MnSrCl₅ (space group C2/c, #15) was studied in r²SCAN+U+rVV10, where its Sr-site V_zz equals 7.57 ×10²¹ V/m², its EFG asymmetry (Sr) equals 0.50, its magnitude of the Sr quadrupole coupling constant equals 55.8 MHz, its Sr NQR frequency ν_NQR (highest line) equals 9.12 MHz, its Mn-site V_zz equals 1.00 ×10²¹ V/m² and its EFG asymmetry (Mn) equals 0.70. AgMg₅Ba₆ (space group Cmmm, #65) was studied in r2SCAN, where its average QTAIM charge of Ba equals 0.94 e, its average QTAIM charge of Mg equals -0.86 e and its average QTAIM charge of Ag equals -1.30 e. YbNaSe₂ (space group R3̄m, #166) was studied in r2SCAN, where its plasma frequency equals 1.43 eV, its r.m.s. Fermi speed equals 1.46 ×10⁵ m/s, its resistivity–mean free path product (ρλ) equals 52.7 ×10⁻¹⁶ Ω m², its lowest Drude plasma frequency equals 0.37 eV, its maximum plasma frequency equals 1.74 eV and its ρλ along the most favorable axis equals 36.6 ×10⁻¹⁶ Ω m². AuCo₄Ta (space group F4̄3m, #216) was studied in r2SCAN, where its Bader volume averaged over Ta sites equals 13.6 Å3, its Bader volume averaged over Co sites equals 11.2 Å3 and its Bader volume averaged over Au sites equals 18.3 Å3. EuCd (space group Pm-3m) was studied in r2SCAN, where its imaginary part of the interband dielectric function at 3 eV equals 8.8 and its imaginary part of the interband dielectric function at 5 eV equals 3.6. Within r2SCAN, U3Fe2C5 (space group I4/mmm) is found to have an abs(m_spin) on Fe (SOC) of 2.56 Bohr magnetons and a total spin mag. moment incl. SO coupling of 1.85 μB per formula unit. Zn₁₁FeLa (space group C2/m, #12) was studied in r2SCAN, where its Zn 3d orbital occupancy per atom equals 10 and its centroid of the occupied Zn 3d PDOS (E_F = 0) equals -7.64 eV. Ru₂Ca₂CAs₂ (space group C2/m, #12) was studied in r2SCAN, where its average QTAIM charge of Ca equals 1.43 e, its average QTAIM charge of Ru equals -0.11 e, its average QTAIM charge of C equals -1.04 e and its average QTAIM charge of As equals -0.80 e. Within r2SCAN, AlZn₂Zr₃ (space group Cmmm, #65) is found to have a Zr 4d orbital occupancy per atom of 3.4, a centroid of the occupied Zr 4d PDOS (E_F = 0) of -1.97 eV, a Zn 3d orbital occupancy per atom of 9.9, a centroid of the occupied Zn 3d PDOS (E_F = 0) of -7.50 eV, an Al 3p orbital occupancy per atom of 2.5 and a centroid of the occupied Al 3p PDOS (E_F = 0) of -2.73 eV. AlGaCdSe₃S (space group P1, #1) was studied in r²SCAN+rVV10, where its average volume per atom equals 24.8 Å^3/atom. In₅PdIr₄ (space group P4/mmm, #123) was studied in r2SCAN, where its Bader volume averaged over Pd sites equals 18.3 Å3, its Bader volume averaged over Ir sites equals 19.9 Å3 and its Bader volume averaged over In sites equals 14.2 Å3. Ga₂CuRu (space group Cmme, #67) was studied in r2SCAN, where its Bader volume averaged over Ru sites equals 16.9 Å3, its Bader volume averaged over Cu sites equals 12.2 Å3 and its Bader volume averaged over Ga sites equals 12.2 Å3. Ca₂Si₃ (space group Cmcm, #63) was studied in r2SCAN, where its volume-normalized absorption cross section of a small nanosphere in water (400–700 nm) equals 16 μm²/μm³ and its volume-normalized absorption cross section of a small nanosphere in water (700–1350 nm) equals 11 μm²/μm³. Within r2SCAN, Al₂Pt₄MgLa (space group R3̄m, #166) is found to have a reflectivity (450 nm) of 53 %, a reflectivity (550 nm) of 68 %, a reflectivity (633 nm) of 69 % and a reflectivity (650 nm) of 70 %. Within r²SCAN+U, RuCu₂Ac₃O₉ (space group C2/m, #12) is found to have a Cu 3d PDOS at E_F (states/eV/Cu atom) of 0.049, an Ac 6d PDOS at E_F (states/eV/Ac atom) of 0.009, an Ac 5f PDOS at E_F (states/eV/Ac atom) of 0.003, a Ru 4d PDOS at E_F (states/eV/Ru atom) of 0.38 and an O 2p PDOS at E_F (states/eV/O atom) of 0.026. Within r2SCAN, TiZr₂Pb₃O₉ (space group Cm, #8) is found to have a Zr-site V_zz of 3.27 ×10²¹ V/m², an EFG asymmetry (Zr) of 0.38, a magnitude of the Zr quadrupole coupling constant of 13.9 MHz, a Zr NQR frequency ν_NQR (highest line) of 4.07 MHz, a Ti-site V_zz of 2.62 ×10²¹ V/m² and an EFG asymmetry (Ti) of 0.08. SbCl₃F₂ (antimony trichloride difluoride) (space group I4̄, #82) was studied in r²SCAN+rVV10, where its shortest Sb–F bond length equals 1.88 Å and its shortest Sb–Cl bond length equals 2.29 Å. CuIr₂La₂ (space group Immm, #71) was studied in r2SCAN, where its bulk modulus equals 112 GPa. Within r²SCAN+U, MnKCl₂F (space group P4/mmm, #123) is found to have a distance to the convex hull of 11 meV per atom and a density of 2.82 g/cm3. ZnPd₇Sb₂As₂ (space group I4/mmm, #139) was studied in r2SCAN, where its L* equals 85, its colour parameter a* equals 0.00, its CIELAB b* equals 4 and its chroma C* equals 4. Within r2SCAN, Al₃Ta₃C (space group Fd3̄m, #227) is found to have an average volume per atom of 14.4 Å^3/atom. Al₄ZnIr₃La₂ (space group P4̄m2, #115) was studied in r2SCAN, where its imaginary part of the interband dielectric function at 3 eV equals 13 and its imaginary part of the interband dielectric function at 5 eV equals 7.5. Cs₂H₂Cl₃F (space group Fmm2, #42) was studied in r²SCAN+rVV10, where its distance to the convex hull equals 23 meV per atom, its cohesive energy of the solid equals 3.14 eV atom⁻¹ and its density equals 3.03 g/cm3. Within HSE06, K3Dy3US8 (space group R-3m) (remark: 4f levels left out) is found to have a calculated E_g (direct) of 2.74 eV. Within r²SCAN+rVV10, InY₅Te₄ (space group I4/m, #87) is found to have a L* of 66, a colour parameter a* of 0.00, a CIELAB b* of 9 and a chroma C* of 9. Cu₂RbBrCl₂ (space group P2₁/m, #11) was studied in r²SCAN+rVV10, where its E_form equals -1.09 eV atom⁻¹. Ti₃Zr₂Hf₂ (space group C2/m, #12) was studied in r2SCAN, where its Bader volume averaged over Hf sites equals 22.4 Å3, its Bader volume averaged over Zr sites equals 23.7 Å3 and its Bader volume averaged over Ti sites equals 16.8 Å3. Within r2SCAN, Co₃Ge (space group Fm3̄m, #225) is found to have a volume-normalized absorption cross section of a small nanosphere in water (400–700 nm) of 15 μm²/μm³ and a volume-normalized absorption cross section of a small nanosphere in water (700–1350 nm) of 6.9 μm²/μm³. Within r2SCAN, MoZr₄C₅ (space group R3̄m, #166) is found to have a shortest Mo–C bond length of 2.24 Å and a shortest Zr–C bond length of 2.33 Å. Hf₂Ba₃O₇ (space group I4/mmm, #139) was studied in r²SCAN shifted to the HSE06 gap, where its zero-frequency electronic refractive index equals 1.98, its high-frequency dielectric constant ε_∞ equals 3.93, its refractive index n (λ = 589 nm) equals 2.02, its birefringence Δn at long wavelengths equals 0.023, its optical anisotropy Δn (589 nm) equals 0.025 and its ν_d equals 41. Within r2SCAN, Rh₅NbMg₂B₂ (space group P4/mbm, #127) is found to have a Mg-site V_zz of -0.15 ×10²¹ V/m², an EFG asymmetry (Mg) of 0.20, a magnitude of the Mg quadrupole coupling constant of 0.703 MHz, a Mg NQR frequency ν_NQR (highest line) of 0.209 MHz, a Nb-site V_zz of -6.61 ×10²¹ V/m² and an EFG asymmetry (Nb) of 0.00. Pt₃Fe₂Mo (space group P4/mmm, #123) was studied in r2SCAN, where its net magnetic moment μ equals 0.00 μ_B/atom.